First-principles data

As measured, Bi2Te3 (R-3m) has an electron affinity of 5.2 eV. r2SCAN+D4 gives a sheet of Bi2Te3 [R-3m] (3 layers) an electron affinity χ of 4.39 eV.
DFT (PBEsol) gives a (010)-oriented TiHfSi2 surface [#31] (slab thickness = 13.3 Å) a γ_surf of 2.85 J/m^2.